First-principles data

According to r²SCAN, LiCmP₄O₁₂ [C2/c, #15] has a magnetic moment per Cm site of 6.48 μB.
At the r²SCAN level, GdPdCd [P6̄2m, #189] shows a dNN(Pd–Cd) of 2.77 Å and a dNN(Gd–Pd) of 3.04 Å.